When Al5Cu4Ir [C2/m] is calculated with HSE06, the calculated band gap E_g is 0.00 eV.
When GaPd4Pt4 [I4/mmm] is calculated with PBEsol+DMFT, the calculated band gap E_g is 0.00 eV.
When NiVSb [P63/mmc] is calculated with HISS, the calculated band gap E_g is 0.00 eV.
When Zr2PtNiGe2 [R3m] is calculated with HSE06, the calculated band gap E_g is 1.12 eV.
We ran HSE06 on Sn2PtLaSi [I4mm] and found that its calculated band gap E_g is 0.00 eV.
When LuLaGeN2O2 [P3m1] is calculated with LDA, the calculated band gap E_g is 1.26 eV.
Experiment gives ZrGe (Pnma) at ambient pressure a band gap of 0 eV (metallic, no gap). When FeB-type ZrGe (at 2 GPa) is calculated with optB86b-vdW, the calculated band gap E_g is 0.00 eV.
We ran DD-RSH-CAM on CIN [R3m] (at 4 GPa) and found that its calculated band gap E_g is 6.28 eV.